Computed values

Crystal	Space group	Theory	Result
LiMnSc4S8	Cm, no. 8	r²SCAN shifted to the HSE06 gap	index of refraction at 589 nm along a principal axis tilted 22° from a 2.43; n (E ∥ b, λ = 589 nm) 2.60; 589 nm refractive index for polarization 12° off the c-axis 2.88
BaAu2GaSn	P4/nmm	r2SCAN	ratio of absorption cross-section to particle volume for a small sphere suspended in water at wavelengths of 400 to 700 nm 22 μm²/μm³; ratio of absorption cross-section to particle volume for a small sphere suspended in water at wavelengths of 700 to 1350 nm 4.9 μm²/μm³
ThV2O6(SeO3)	Pbcm	r2SCAN	conduction-band effective mass 5.80 m0
HoCu2Ge2	I4/mmm	r2SCAN	ε_1 at 633 nm -1.8; imaginary part of the dielectric function at 633 nm 16